Calculations on the (211) surface of Ga2VO4 in Imma with r²SCAN+U+rVV10 yield a surface formation energy of 1.39 J/m2.

With r2SCAN meta-GGA, we obtain for a dilute Cu solute in Hf4ZrN5 in I4/m a copper heat of solution of 1.17 eV, an E_sol(Cu) at the solubility limit of 1.17 eV, a volume change per Cu solute atom of -1.8 Å3 and a solution enthalpy difference (at saturation minus from the element) of 0.00 eV.

With r2SCAN meta-GGA, we obtain for Sr8Pd23RuO32 in No. 119 a K_0 of 167 GPa.

With r2SCAN meta-GGA, we obtain for Sc2AsSe in No. 166 a density of 4.93 g cm⁻³, an E_hull (compound itself excluded from the hull) of 6 meV atom⁻¹, an atomization energy per atom of 5.12 eV/atom and a DOS at E_F of 0.42 per eV per atom.